At the HSE06 on r²SCAN geometries level, an O atom (bonded to 2 In and 1 Zn; 3.18 Å from the defect) at interstitial H (charge -1; as a hydroxyl; nearest metals Zn at 2.4 Å, Ga at 2.7 Å, In at 2.8 Å, In at 2.9 Å and Zn at 3.3 Å) in glassy InGaZnO4 (remark: such values missed their lab check; a learned potential made the glass; metals trap two of the electrons, and in HSE06 such forms are almost never as stable as charge +1; includes a lasting rearrangement of the glass) shows a ¹⁷O quadrupole coupling constant (C_Q) of 5.00 MHz.